Simulation summary

According to r2SCAN+rVV10, a Pca2_1 Hf₀.₅Zr₀.₅O₂ (001) slab in vacuum (12 cation layers) (polarization along c, alternating Hf and Zr planes, 1 F⁻ adsorbed on the positive surface and as many O replaced by F on the negative surface per 26 Å² cell) (remark: not checked against measurements) has a surface stress along the cell's 5.04 Å edge (positive if tensile) of 2.15 N/m, a surface stress perpendicular to the cell's 5.04 Å edge (positive if tensile) of -0.20 N/m and a magnitude of the shear surface stress along the cell's 5.04 Å edge of 2.16 N/m. According to r2SCAN+rVV10, an antipolar Pbca HfO₂ (100) slab in vacuum (6 cation layers) (Miller indices referred to a 10.0 × 5.2 × 5.0 Å cell, 2 HCl adsorbed per 26 Å² surface cell on each side) (remark: not checked against measurements) has a surface stress along the cell's 5.04 Å edge (positive if tensile) of -2.15 N/m, a surface stress perpendicular to the cell's 5.04 Å edge (positive if tensile) of -2.80 N/m and a magnitude of the shear surface stress along the cell's 5.04 Å edge of 0.01 N/m.